Simulation summary

With DFT-r2SCAN, we obtain for Sr6BiAl(BO3)6 [R-3] an atomic volume of 12.3 Å³ per atom.
Calculations on SnB2S4 [Cccm] with DFT-r2SCAN yield an atomic volume of 18.7 Å³ per atom.